First-principles data

We ran GGA-PBEsol on the (211) surface of PdIn (space group Pm-3m) and found that its electron work function is 4.5 eV.

We ran r²SCAN on orthorhombic Ti2TaB4 (110) (space group Imm2, No. 44) and found that its electron work function is 4.2 eV.

We ran r2SCAN+rVV10 on rhombohedral Ge2Te3 (01-15) (space group R-3m, No. 166) and found that its electron work function is 5.2 eV.

When the (102) surface of Nd2BiO2 (space group I4/mmm) is calculated with GGA-PBEsol, the electron work function is 3.3 eV.